According to HSE06@PBE, a sheet of BiSbSe3 has a calculated band gap of 1.09 eV.
According to PET-OMAD-S (machine-learned potential), Ga3PSb2 (space group P3m1) (+1% uniaxial strain along [11-20]) has a volume of 25.7 Å³ per atom.
According to r2SCAN, InAl2Sb3 (space group P3m1) has a volume of 31.3 Å³ per atom.
At the r2SCAN level, ordered Hf0.25Zr0.75O2 (space group Amm2) (-3% biaxial strain in the (001) plane) (remark: doubtful) shows a hole mass (harmonic mean over directions) of 1.181 m_e.
At the LDA level, Rb4Ca3CdCl12 (space group Im-3m) shows a lattice constant a of 10.38 Å, a density of 2.973 g/cm³, a mean distance to the nearest neighbour of 2.796 Å, a shortest distance from Cd to its first shell of neighbours of 2.557 Å and a longest distance from Cd to its first shell of neighbours of 2.557 Å.
At the PBE level, AlSb (-3% biaxial strain in the (001) plane) shows a mean electron effective mass of 0.30 electron masses. In the lab, unstrained AlSb (zincblende, F-43m) shows an electron mass of 0.39 m_e.
According to r2SCAN, RuPd (space group P4/mmm) has a lowest optical phonon at the zone centre (negative if imaginary) of 157.7 cm⁻¹.
At the PBE+D3(BJ) level, w-BN (space group P63mc) shows a mean electronic relative permittivity of 4.601. Experimentally, BN (cubic, F-43m) has an electronic permittivity of 4.5 (300 K).
According to RPBE, YAlN2 (space group P-6m2) has a calculated band gap of 0.28 eV.
According to PET-OMAD-S (machine-learned potential), Mg4SnN4 (space group P-43m) has a shear modulus (Hill average) of 76.08 GPa, a Young's modulus (Hill average) of 187.4 GPa, an elastic constant C11 of 227.4 GPa, an elastic constant C12 of 60.82 GPa, an elastic constant C44 of 71.61 GPa and a Poisson's ratio (Hill average) of 0.232.
At the PBE+U level, MnI2O7 (space group Cmcm) shows a net magnetic moment of 0.30 μB per atom.
At the MACE-MPA-0 (machine-learned potential) level, Mg2CdPb (space group Pmm2) shows a volume of 24.3 Å³ per atom.
At the r2SCAN level, NbCd (space group Pmma) (+1% biaxial strain in the (001) plane) shows a density of states within about 0.2 eV of the Fermi level of 0.734 states/eV per atom, a mean Fermi velocity of 4.016 10⁵ m/s, an energy relative to the unstrained cell of 2.530 meV/atom and a mean in-plane stress, positive in tension of 2.436 GPa.
At the PBEsol level, NiCu8Sb3 (space group I-4m2) (-0.5% uniaxial strain along [001]) shows a density of states within about 0.4 eV of the Fermi level of 0.372 states/eV per atom, an energy relative to the unstrained cell of 0.155 meV/atom and a uniaxial stress, positive in tension of -0.520 GPa.
According to r2SCAN, ZnHgH3F (space group Amm2) has a hole mass (harmonic mean over directions) of 0.512 m_e.
At the PET-OMAD-S (machine-learned potential) level, Ta2NbN3 (space group P-6m2) shows an energy relative to the Imm2 order with 50% unlike pairs of 1.177 meV/atom.